CH3CH(CH3)O* → CH3CHCH3* + O* on Si/Ti-terminated Ti5Si3(0001) was studied in rev-vdW-DF2 (remark: not checked against measurements; the program warned about an electronic state; an adsorbed atom has sunk below the surface), where its reaction energy (each species adsorbed separately) equals -2.36 eV.
the reaction Ru(acac)3* → Ru(acac)2* + acac* on Al/Ru-terminated RuAl(110) (acac: acetylacetonate) was studied in RPBE//rev-vdW-DF2 (remark: this method puts whole depositions too far uphill), where its reaction energy (each species adsorbed separately) equals -0.60 eV.
loss of one H atom from adsorbed CH3CH(CH3)NH to the surface, forming CH3CH(CH3)N* and H*, on Al-terminated NiAl(100) was studied in rev-vdW-DF2 (remark: not checked against measurements), where its reaction energy (each species adsorbed separately) equals 0.28 eV.
Within rev-vdW-DF2, H2(ads) → 2 H(ads) on Ru(0001) covered with 2.9 PF3 nm⁻² (slab area 1.02 × 10⁻¹⁴ cm² per cell) (remark: not checked against measurements) is found to have a reaction energy (each species adsorbed separately) of -0.64 eV.
Within optB88-vdW//rev-vdW-DF2, the reaction HfCp(NH)Cl2* → HfCp(NH)Cl* + Cl* on Hf/N-terminated HfN(100) (remark: this method puts whole depositions too far uphill) is found to have a reaction energy (each species adsorbed separately) of -0.19 eV.
Within r2SCAN+rVV10, the etch step HCl(g) → Cl (on 1 Cu) + H (on 1 O), with the surface's Cu-Cu formed, and Cu-Cu parted (HCl splitting its H-Cl bond, starting over Cu and O) on bare Cu2O(111) (1.24 nm² cell) (remark: not checked against measurements; the surface is metastable, as it has a lower form) is found to have a reaction energy (from the separated reactants to the product) of -1.85 eV.
The ligand transfer F* + Hacac → acac* + HF, which hands acac to a top Al atom (originally bonded to 5 F) on amorphous AlF3 (1.39 nm² cell) was studied in ωB97M-V//r2SCAN+rVV10 (remark: not checked against measurements; one site of one small amorphous model; the product has a lower form), where its reaction energy (from the separated reactants to the separated products) equals 0.64 eV and its desorption energy of the gaseous product equals 1.69 eV.
the reaction Si2H6* → 2 SiH3* on Si-terminated TaSi2(10-12) precovered with 9.2 Cl per nm² (1.53 nm² cell) was studied in optB88-vdW//rev-vdW-DF2 (remark: not checked against measurements; the surface itself rearranges; the layer rearranges into a lower form than its reference; it may split as it lands; the layer rearranges into a higher form than its reference, and a lower one may exist; the layer has a lower arrangement that the search missed; may include a further rebuilding of the surface; the layer is metastable), where its reaction energy (each species adsorbed separately) equals 1.65 eV.
the reaction Mo(PF3)* → Mo* + PF3* on Mo/Si-terminated tetragonal MoSi2(110) was studied in r2SCAN+rVV10//rev-vdW-DF2 (remark: this method puts whole depositions too far uphill; a ligand is bound by another atom than usual), where its reaction energy (each species adsorbed separately) equals 0.13 eV.
the reaction Rh(acac)(CO)2* + O* → Rh(CH3C(O)CHC(CH2)O)(CO)2* + OH* on Rh(100) (acac: acetylacetonate) was studied in r2SCAN+rVV10//rev-vdW-DF2 (remark: this method puts whole depositions too far uphill), where its reaction energy (each species adsorbed separately) equals -0.23 eV.
Al(CH3CH(CH2)CH3)2F* → Al(CH3CH(CH2)CH3)2* + F* on the Al-terminated D0₂₃ ZrAl3(110) surface was studied in optB88-vdW//rev-vdW-DF2 (remark: this method puts whole depositions too far uphill), where its reaction energy (each species adsorbed separately) equals 0.19 eV.
Within HSE06-D3(BJ)//r2SCAN+rVV10 with a ωB97M-V cluster correction, the etch step (*Si)SiCl3 + HCl(g) → *SiH + SiCl4(g) (HCl breaking the last Si-Si back bond; once the site has reacted with 2 HCl) on (2×1) Si0.5Ge0.5(100) with one chlorine atom chemisorbed on each atom of the surface dimers (Si center with initial d(Si–Cl) = 2.04, 2.04, 2.04 Å and d(Si–Si) = 2.38 Å, breaking the 2.38 Å bond, cell area 1.22 nm²) (remark: not checked against measurements; includes the strain of a crowded layer; may include the relief of strain in an etched pit; one random arrangement of the alloy) is found to have a reaction energy (from the separated reactants to the separated products) of -1.22 eV, a reaction energy (from the separated reactants to the adsorbed products, before desorption) of -1.71 eV and a desorption energy of the gaseous product of 0.49 eV.
the reaction N2O* → N2* + O* on Mo(110) precovered with 8.9 Cl per nm² (1.12 nm² cell) was studied in optB88-vdW//rev-vdW-DF2 (remark: not checked against measurements; the layer rearranges into a higher form than its reference, and a lower one may exist; an adsorbed state may be short-lived), where its reaction energy (each species adsorbed separately) equals -2.93 eV.
Within rev-vdW-DF2, the reaction SiCl2I2* → SiCl2I* + I* on Si-terminated Mo5Si3(110) (remark: not checked against measurements) is found to have a reaction energy (each species adsorbed separately) of -1.92 eV.
Within HSE06-D3(BJ)//r2SCAN+rVV10, the reaction GeH3CH3(g) → GeH2CH3* + H* (dissociative adsorption) at facing atoms of two dimer rows (bare Si and bare Si) on clean silicon (001) surface with a 2×1 reconstruction (slab model with a 2.36 nm² lateral cell) (remark: not checked against measurements; a state with two lone dangling bonds may have a lower, spin-polarized form) is found to have a reaction energy (from the separated reactants to the product) of -2.30 eV.
the reaction SiFI* → SiI* + F* on Si-terminated HfSi(210) (axes b < c < a) was studied in RPBE//rev-vdW-DF2 (remark: not checked against measurements), where its reaction energy (each species adsorbed separately) equals -0.28 eV.
the loss of one O atom from adsorbed OC(O)CFO to the Ir(100) surface, leaving CFC(O)O* and O* was studied in rev-vdW-DF2 (remark: not checked against measurements), where its reaction energy (each species adsorbed separately) equals -0.41 eV.
the reaction CH4* → CH3* + H* on Si-terminated IrSi(011) (axes b < a < c) precovered with 8.9 CH3 per nm² (slab area 1.57 × 10⁻¹⁴ cm² per cell) was studied in optB88-vdW//rev-vdW-DF2 (remark: not checked against measurements; the layer rearranges into a lower form than its reference; the layer has a lower arrangement that the search missed), where its reaction energy (each species adsorbed separately) equals 0.66 eV.
SiH3Cl* → SiH2Cl* + H* on Cl-precovered Ni/Si-terminated NiSi(111) (6.9 Cl/nm²) (slab area 1.16 × 10⁻¹⁴ cm² per cell) was studied in RPBE//rev-vdW-DF2 (remark: not checked against measurements; the layer rearranges into a higher form than its reference, and a lower one may exist), where its reaction energy (each species adsorbed separately) equals 0.51 eV.
Within r2SCAN+rVV10, the reaction Ge-O + HBr → Ge-Br + H-O of one molecule with one Ge-O bond in GeO2 (amorphous) (single typical site: bond length 1.74 Å, Ge under attack with 4 O neighbors, departing O with 2 Ge neighbors and a bond angle of 127°) (remark: this method missed its lab check on reaction energies; a learned potential made the glass; the attacked bond doesn't fully break) is found to have a reaction energy (from the free gas and the empty glass, negative if favourable) of 0.24 eV.
H2O* + Cl* → HCl* + OH* on Al/Cu-terminated η2-CuAl(001) (b < c < a setting) was studied in RPBE//rev-vdW-DF2 (remark: not checked against measurements), where its reaction energy (each species adsorbed separately) equals 0.88 eV.
Within r2SCAN+rVV10//rev-vdW-DF2, the reaction Pt(CH3)(Cp)* → Pt(CH3)* + (Cp)* on Pt(111) (remark: this method puts whole depositions too far uphill; an adsorbate's ring lies on the surface, and has nearly left its metal) is found to have a reaction energy (each species adsorbed separately) of -0.23 eV.
The reaction O-TiCl3* + O → O-TiOCl2* + Cl (ligand's substitution by a radical; following O-H* + TiCl4 → O-TiCl3* + HCl; the grafted Ti is bonded to one O and one OH of the surface) on hydroxylated anatase TiO2(001), with 4.7 terminal OH per nm² (1.28 nm² cell) was studied in HSE06-D3(BJ)//r2SCAN+rVV10 (remark: not checked against measurements), where its reaction energy (from the separated reactants to the separated products) equals -0.11 eV.
Within rev-vdW-DF2, the formation of SiHCl2* and H* from SiH2Cl2* on the Co/Si-terminated CoSi(100) slab with CO preadsorbed at a surface density of 3.4 nm⁻² (slab area 1.17 × 10⁻¹⁴ cm² per cell) (remark: not checked against measurements) is found to have a reaction energy (each species adsorbed separately) of 0.08 eV.